Bi3SbS6 in R-3m, No. 166, temperature: 900, bands: hse06 | Boltzmann transport at a constant relaxation time (r2SCAN's bands fitted to HSE06's, without spin-orbit coupling) | thermopower of the undoped material at 900 K -494 μV/K
ScSiTe3 in R-3, No. 148, temperature: 900, bands: hse06 | Boltzmann transport at a constant relaxation time (r2SCAN's bands fitted to HSE06's, with spin-orbit coupling) | thermopower of the undoped material at 900 K 93 μV/K
RbSn3Sb3 in Pnma, No. 62, temperature: 900, bands: hse06 | Boltzmann transport at a constant relaxation time (r2SCAN's bands fitted to HSE06's, with spin-orbit coupling) | thermopower of the undoped material at 900 K -194 μV/K